Q: What does r²SCAN give for Pt$_3$IrSi$_2$(112) in P-4m2, tetragonal?
A: The E$_{vac}$ − E$_F$ is 5.10 eV.

Q: What does r²SCAN give for Pd$_{16}$B$_3$(010) in C2/c, monoclinic?
A: The E$_{vac}$ − E$_F$ is 5.02 eV.

Task: estimate the r²SCAN result for Tl$_3$Pd$_5$(110) in Cmcm, orthorhombic.
Answer: E$_{vac}$ − E$_F$ 4.32 eV

Q: What does r²SCAN give for Y$_2$SbO$_2$(105) in I4/mmm, tetragonal?
A: The E$_{vac}$ − E$_F$ is 3.95 eV.

Q: What does r²SCAN give for Mo$_7$Nb(211) in P4/mmm, tetragonal?
A: The E$_{vac}$ − E$_F$ is 3.82 eV.

Q: What does r²SCAN give for Cu$_4$Y$_5$Sb$_3$(01-12) in P-3m1, trigonal?
A: The E$_{vac}$ − E$_F$ is 3.81 eV.

Q: What does r²SCAN give for the (0001) surface of Sc2Zr7O2N8 in R-3m?
A: The E$_{vac}$ − E$_F$ is 5.07 eV.

Q: What does r²SCAN give for the (001) surface of YNiSn3 in I4/mmm (no spin)?
A: The E$_{vac}$ − E$_F$ is 5.01 eV.

Q: What does r²SCAN give for InNi$_2$Nd$_2$(301) in P4/mbm, tetragonal (non-spin-polarized)?
A: The E$_{vac}$ − E$_F$ is 3.14 eV.

Task: estimate the r2SCAN+rVV10 result for Zn$_3$SbTe$_2$(100) in Imm2, orthorhombic.
Answer: E$_{vac}$ − E$_F$ 5.49 eV

Task: estimate the r²SCAN result for GaFe$_9$(431) in P4/m, tetragonal.
Answer: E$_{vac}$ − E$_F$ 4.11 eV

Task: estimate the r²SCAN result for the (11-22) surface of Ta5N6 in P63/mcm.
Answer: E$_{vac}$ − E$_F$ 4.11 eV

Q: What does r²SCAN give for AlCuPt$_2$(221) in P4/mmm, tetragonal?
A: The E$_{vac}$ − E$_F$ is 4.77 eV.

Q: What does r²SCAN give for Ir$_3$Ba$_4$Si$_{20}$(211) in Pm-3n, cubic?
A: The E$_{vac}$ − E$_F$ is 4.10 eV.

Q: What does r²SCAN give for CoFeSi$_2$(10-1) in P2$_1$, monoclinic?
A: The E$_{vac}$ − E$_F$ is 4.99 eV.

Task: estimate the r2SCAN+rVV10 result for the (0001) surface of Cs2Pt2In in R-3m.
Answer: E$_{vac}$ − E$_F$ 2.01 eV